Computed values

crystal	case	functional	harmonic wavenumber (64-site cell, one k-point) [cm-1]
diamond cubic Si	Na–B complex (Naᵢ–B_{Si}), charge 0, C3v symmetry, local vibrational mode: the highest of 2	HSE06 at r2SCAN's lattice	698